First-principles data

## beta-Si₃N₄, C-on-Si substitution (CSi), charge state -2, off-center C, phonon-carrier scattering neglected, directionally averaged
r2SCAN + T-matrix and Boltzmann transport results
remark: this method missed its lab check on dopants that give free carriers; the defect's scattering is probably a little low; this method makes the pure crystal's conductivity far too high; a defect's relative effect may be much too large
defect density required to reduce the lattice thermal conductivity by 10% at 300 K: 8.9e+18 per cm³
defect density required to reduce the lattice thermal conductivity by 50% at 300 K: 1.4e+20 per cm³

## gas-phase reaction TiCl(NH2)3 → TiCl(NH2)2 + NH2
a collision-limit estimate on ωB97M-V//PBE0-D3(BJ) results
remark: not checked against measurements
upper-bound log10 k(p→∞) at 200 °C, with k in s⁻¹: -18.2
upper-bound log10 k(p→∞) at 300 °C, with k in s⁻¹: -11.8
upper-bound log10 k(p→∞) at 400 °C, with k in s⁻¹: -7.3

## amorphous InGaZnO4 (cooled at 270 K/ps), Ga atom (bonded to 4 O at 1.80 to 1.89 Å) (the higher in coupling of 2 such), defect-free, quenched sample 8
HSE06 on r2SCAN geometries results
remark: such values missed their lab check; a learned potential made the glass
gallium-71 quadrupolar coupling C_Q: -13.1 MHz

## elementary step CH₂CHCHCH₂* + O* → CH₂CHCHCH* + OH* on Ru(101̄5)
optB88-vdW//rev-vdW-DF2 results
remark: not checked against measurements
energy of reaction with all species adsorbed separately: 0.85 eV

## α-cristobalite SiO₂(101) surface with 4.9 single silanol groups per nm², Ta atom (in CH3Cl3Ta; bonded to C and 3 Cl, and to 2 O of the surface) of the adsorbed product of the step O-TaCl4* + AlMe3 → O-TaMeCl3* + AlMe2Cl (earlier: TaCl5 binds at O-H and loses Cl as HCl), 0.61 nm⁻² coverage
PBEsol ΔSCF on r2SCAN+rVV10 geometries results
remark: its lab check passed, but had no case like this; its calibration, in a metal, may not carry over; the product may have lower forms; less sure for a transition metal in a compound
E_B(Ta 4f7/2) (adsorbate-free surface E_vac = 0, calibrated to one experimental line): 32.22 eV

## gaseous NiF3, name: nickel trifluoride
ωB97M-V//ωB97X-D3(BJ) results
remark: a ground state's spin is unsure; not a one-electron transition, so may not be a spectrum's first strong band
change in cation energy upon geometry optimization from the neutral structure: -0.03 eV

## Si(111), with one H on each top Si atom, etch step (*Si)3SiH + H2O(g) + NH3(g) → (*Si)3Si(OH) + H2(g) + NH3(g) (H2O replacing H, with NH3 as the proton's relay), 1.15 nm² cell
r2SCAN+rVV10 results
remark: this method missed its lab check on barriers; a higher saddle may lie on the way; the saddle covers only part of the step
E(TS) − E(adsorbed state): 0.72 eV
transition state energy with respect to the separated reactants: 0.18 eV
barrier for the reverse step, starting from the adsorbed products: 0.99 eV

## thermal ALD of Ir on Ir(111) using Ir(acac)3 and NH₃, doses: 10 Pa for 2 s then 100 Pa for 10 s, with 5 s purges, acac: acetylacetonate
a mean-field microkinetic model on r2SCAN+rVV10//rev-vdW-DF2 (worse than guessing on published processes) results
remark: this model missed its lab check; the model has no sink for the precursor's carbon, so any that stays limits growth
lower limit of the ALD temperature window (scanned from 50 to 400 °C): 350 °C

## the gas-phase reaction Rh(EtCp)(CO)2 → Rh(CO)2 + EtCp
r2SCAN-D4//PBE0-D3(BJ) results
remark: not checked against measurements
bond strength as the dissociation enthalpy at T = 298 K: 358.3 kJ/mol

## reaction Mo(N(CH3)2)2* → Mo(N(CH3)2)* + N(CH3)2* on Mo/N-terminated β-Mo2N(001)
r2SCAN+rVV10//rev-vdW-DF2 results
remark: the same calculation in rev-vdW-DF2 missed its lab check; the saddle has no imaginary mode on a rigid slab; an earlier saddle may be higher
activation barrier relative to the adsorbed reactant: 1.11 eV

## OH-terminated amorphous Al₂O₃ (7.2 OH nm⁻²), reaction Mo(CO)6 → Mo(CO)5* + CO at a full inhibitor layer of (dimethylamino)trimethylsilane (bound by SiMe3(NMe2) + H* → SiC3H9* + C2H7N; 2.7 per nm²), surface cell area 1.11 nm²
rev-vdW-DF2//r2SCAN+rVV10 results
remark: not checked against measurements; from a constrained structure, not a true saddle; one patch of a glass that a learned potential made; the slab has a lower form
E_TS relative to the separated reactants: 1.79 eV
surface reaction barrier starting from the adsorbed state: 2.32 eV

## MoF₆ adsorbed on chlorinated rutile TiO₂(110) with 2.6 terminal and 2.6 bridging Cl per nm², adsorbed without dissociation, 0.87/nm²
rev-vdW-DF2//r2SCAN+rVV10 results
remark: not checked against measurements; depends on the slab's thickness
adsorption energy (negative if bound): -0.58 eV